Simulation summary

tetragonal Y-Pt-Cu compound Y<sub>3</sub>Pt<sub>5</sub>Cu<sub>2</sub> (311) surface (P4/mbm)
functional: the study of adsorption in HSE06 (starting from r²SCAN's structures)
adsorption energy of CO by HSE06: -1.702 eV